{"formula": "wurtzite AlN with 4.17% Li and 4.17% Ta on the cation sublattice", "case": "stress-free, one quasi-random Al44Li2Ta2N48 cell", "xc": "r²SCAN+rVV10", "open-circuit LA velocity along c, v_L^D [km/s]": 9.94}
{"formula": "bare Ru(0001)", "case": "reaction RuO4 → RuO3* + O* at a full inhibitor layer of hexafluoroacetylacetone (enol) (bound by Hhfac → C5HO2F6* + ½ H2; 2.5 per nm²), less one molecule per cell,, 1.57 nm² cell", "xc": "rev-vdW-DF2//r²SCAN+rVV10", "remark": "not checked against measurements; from a constrained structure, not a true saddle; the inhibitors move aside, over an unknown barrier", "saddle-point energy relative to the isolated reactants [eV]": -3.58, "E_a from the adsorbed state [eV]": 0.42, "inhibitor-induced shift in transition-state energy (inhibited minus uninhibited surface, each at its best site) [eV]": 0.96}
{"formula": "the gas-phase reaction Ge(NMe2)4 + H2O → Ge(NMe2)3(OH) + HNMe2", "xc": "CCSD(T)//PBE0-D3(BJ)", "remark": "not checked against measurements", "ΔH_298K for the reaction [kJ mol⁻¹]": -17.5}
{"formula": "wurtzite-type Al0.67Sc0.33N with gallium substituted on 50% of the cation sites", "case": "stress-free, one quasi-random Ga24Sc16Al8N48 cell, uniform polarization reversal through the layered hexagonal structure", "xc": "DFT-r2SCAN", "remark": "the same calculation in r2SCAN+rVV10 missed its lab check; real films switch at far lower fields", "E_c,int from the path's maximum slope, forward direction [MV/cm]": 19.9, "intrinsic switching field from the maximum slope of the energy path, backward [MV/cm]": 19.9}
{"formula": "one HF molecule on a defect-free, unsupported hexagonal SiO2 bilayer membrane", "case": "at the transition state for passing through", "xc": "r²SCAN+rVV10", "vertical distance from the center of mass (COM) to the sheet's midplane [Å]": 2.31, "angle between the line from the molecule's F to its H and the normal that points away from the sheet [degrees]": 74, "molecular Bader charge [e]": -0.04, "nearest H–O distance (H in the molecule, O in the sheet) [Å]": 1.73, "nearest H–Si distance (H in the molecule, Si in the sheet) [Å]": 2.55, "F-H bond length in the molecule [Å]": 0.944}
{"formula": "an adatom of P on free-standing monolayer 2H-MoS2", "xc": "DFT-HSE06", "remark": "the same atoms are lower as another defect; such values missed their lab check", "(+1/0) charge transition level above the VBM [eV]": 0.64, "(+1/0) charge transition level below the CBM [eV]": 1.58, "absolute (+1/0) transition level (vacuum level = 0) [eV]": -5.73, "(0/-1) charge transition level above the VBM [eV]": 2.01, "(0/-1) charge transition level below the CBM [eV]": 0.22, "absolute (0/-1) transition level (vacuum level = 0) [eV]": -4.37}
{"formula": "gas-phase dissociative electron attachment e⁻ + SiH2(nPr) → SiH2 + nPr⁻", "xc": "CCSD(T)//ωB97X-D3(BJ)", "remark": "not checked against measurements", "thermodynamic threshold energy at 0 K [eV]": 2.62}
{"formula": "pristine RuAl(110)", "case": "surface Ru atom (bonded to 6 Al and 4 Ru, and to Si and Br of the adsorbate; 0.2 Å above the adsorbate-free surface's top heavy atom) beside reacted SiBr4 (split into BrSi (on Ru), 2 × Br (on Al and Ru) and Br (on Ru)), coverage 1.00 per nm²", "xc": "PBEsol ΔSCF on r²SCAN+rVV10 geometries", "remark": "its lab check passed, but had no case like this; other products may be lower", "ruthenium 3d5/2 core-electron binding energy shift (ΔCEBE) from the same level in the substrate [eV]": 0.38}